First-principles data

[rev-vdW-DF2] tetragonal Au2 Br1 Cs3 (P4/mmm): calculated E_gap = 1.67 eV
[vdW-DF-C09] triclinic Cu2 Ge1 Se2 Te2 Zn1 (P1): calculated E_gap = 0.00 eV
[hybrid DFT (HSE06)] orthorhombic Ir1 O4 Ru1 (Cmmm): calculated E_gap = 0.00 eV
[N12-SX] hexagonal Cl3 P1 (P63), P = 1.5 GPa: calculated E_gap = 4.92 eV
[HSE12s] C (Fd-3m), -1.2% uniaxial strain along [111]: calculated E_gap = 5.37 eV [lab value: unstrained C (diamond, Fd-3m): band gap = 5.45 eV (298 K)]
[QSGW] Zr2TiPt3GeSi2 (Imm2): calculated E_gap = 1.66 eV
[DFT (PBEsol)] rhombohedral La2 Sn2 Te1 (R-3m): calculated E_gap = 0.00 eV
[hybrid DFT (HSE06)] hexagonal As2 Ta1 Zr1 (P-6m2): calculated E_gap = 0.00 eV
[hybrid DFT (HSE06)] V2Mo2SSe7 (P3m1) (remark: doubtful): calculated E_gap = 0.31 eV
[MS2] tetragonal Mg1 O2 Sr1 (P4/nmm), fixed BaMgO2 cell: calculated E_gap = 3.05 eV
[GW (G0W0@HSE06)] In5AlP4As2 (P3m1): calculated E_gap = 1.41 eV
[hybrid DFT (HSE06)] rhombohedral C2 Ge1 Si7 (R3m), P = 4 GPa: calculated E_gap = 0.00 eV
[hybrid DFT (HSE06)] hexagonal Ce1 H1 S1 (P63/mmc) (remark: doubtful): calculated E_gap = 2.02 eV
[hybrid DFT (HSE06)] rhombohedral Ba3 In4 O9 (R-3), fixed Ba3Sc4O9 cell: calculated E_gap = 3.50 eV
[MN12-SX] rhombohedral Be1 Nb3 Ta2 (R-3m): calculated E_gap = 0.00 eV
[DFT (PBEsol)] CdN6 (C2), at 10 GPa: calculated E_gap = 1.47 eV
[DFT (PBEsol)] LiAlGe (F-43m), on the lattice of LiAlSi: calculated E_gap = 0.00 eV
[hybrid DFT (HSE06)] monoclinic Ta2 Ti1 W2 (C2/m): calculated E_gap = 0.00 eV
[PBEsol+DMFT] hexagonal Hf1 Mo1 Se2 Te2 (P-6m2): calculated E_gap = 0.00 eV
[hybrid DFT (HSE06)] orthorhombic Mg1 S3 Te2 Zn4 (Imm2): calculated E_gap = 1.95 eV
[hybrid DFT (HSE06)] NaLiCuPS4 (I-4), +0.8% biaxial strain in the (001) plane: calculated E_gap = 3.19 eV
[DFT (r2SCAN)] hexagonal Hf1 Si2 (P6222): calculated E_gap = 0.00 eV [lab value: Hf1 Si2 (Cmcm): band gap = 0 eV (metallic, no gap)]
[HISS+SOC] monoclinic F4 In1 K1 Tl2 (Pm): calculated E_gap = 2.79 eV
[DFT (PBEsol)] rock-salt NbC, [110]–[001] shear strain: +1.8%: calculated E_gap = 0.00 eV [lab value: unstrained NbC (NaCl type, Fm-3m): band gap = 0 eV (a metal, no gap)]
[DFT (LDA)] monoclinic As1 Cs3 Cu2 P1 Rb1 (Pm): calculated E_gap = 0.77 eV
[hybrid DFT (HSE06)] CrBr2Cl (P1): calculated E_gap = 3.19 eV
[DFT (r2SCAN)] orthorhombic Cd1 Hg2 S3 Te1 Zn1 (Amm2), [010]–[001] shear strain: +6.75%: calculated E_gap = 0.35 eV
[rMGGAC] ε-Co3N, +0.75% uniaxial strain parallel to [0001]: calculated E_gap = 0.00 eV
[hybrid DFT (HSE06)] tetragonal Cu1 W5 (P4/mmm), fixed Nb5Cu cell: calculated E_gap = 0.00 eV
[HSE06+D3(BJ)] 1T-VSe2 (P-3m1), -1.6% biaxial strain parallel to (0001): calculated E_gap = 0.00 eV
[LAK] scheelite-type ZrGeO4, P = 5 GPa: calculated E_gap = 4.94 eV
[HSE03] orthorhombic Au1 Mo1 (Pmmn), fixed TaAu cell: calculated E_gap = 0.00 eV